monoclinic Pt2Mg2Ge [C2/c, #15] / r2SCAN / minimum platinum–germanium bond distance d_min 2.47 Å / minimum magnesium–platinum bond distance d_min 2.78 Å
Pt6Cu5 [P-1] / r2SCAN / DOS at EF with SOC 0.73 per eV per atom / binding energy per atom relative to free atoms (SOC included) 4.69 eV atom⁻¹
tetragonal Sr8As5Cl [I-4, #82] / r2SCAN+rVV10 / average Bader volume of Sr 20.7 Å³ / average Bader volume of As 43.5 Å³ / average Bader volume of Cl 34.0 Å³
orthorhombic SrRb2CsBr5 [Immm, #71] / r2SCAN+rVV10 / average Bader volume of Cs 44.6 Å³ / average Bader volume of Rb 29.9 Å³ / average Bader volume of Sr 18.1 Å³ / average Bader volume of Br 46.1 Å³
orthorhombic Ag5PS4Br2 [Amm2, #38] / r2SCAN / conduction-band effective mass 0.25 mₑ
AgCoF3 [P-1] / r2SCAN+U / magnetisation μ0M 0.50 T
BaTiN2 [P4/nmm] / r2SCAN shifted to the HSE06 gap / real part of the refractive index at 589 nm with the electric field perpendicular to c 3.05 / refractive index along the c axis at 589 nm 2.91
triclinic AuCu3F8 [P-1, #2] / r2SCAN+U / minimum copper–fluorine bond distance d_min 1.88 Å / minimum gold–fluorine bond distance d_min 2.06 Å
tetragonal ZnNi9Zr2 [P4/mmm, #123] / r2SCAN / ε2^inter(3 eV) 19 / ε2^inter(5 eV) 7.7
orthorhombic Au3Ba3As2 [Cmcm, #63] / r2SCAN+rVV10 / ε2^inter(3 eV) 8.5 / ε2^inter(5 eV) 5.8
orthorhombic C4H4CdN10 [Pbcn, #60] / HSE06 / calculated energy band gap 1.8 eV
LaCuF6 [R-3m] / r2SCAN / hull distance 33 meV/atom / cohesive energy (E_coh) 4.69 eV atom⁻¹ / crystal density 5.49 g cm⁻³